First-principles data

r2SCAN on r2SCAN+rVV10 geometries run on vacuum-separated ZrO2 (112) slab containing 8 cation planes and constructed from the tetragonal structure (space group P42/nmc), indexed on a 3.6 × 3.6 × 5.2 Å cell, with 2 H2O taken up on each face per 37 Å² cell (remark: not checked against measurements; it may have no barrier to the lower form; sensitive to the arrangement of H; only metastable) finished: abs(E_vac(top face) − E_vac(bottom face)) = 0.00 eV
r2SCAN on r2SCAN+rVV10 geometries run on a free-standing (112) film of 8 cation layers cut from tetragonal (P42/nmc) HfO2, indexed on a 3.6 × 3.6 × 5.2 Å cell, with 4 H2O taken up on each face per 36 Å² cell (remark: not checked against measurements; it may have no barrier to the lower form; some molecules are loosely bound and turn easily; sensitive to the arrangement of H; only metastable) finished: abs(E_vac(top face) − E_vac(bottom face)) = 0.00 eV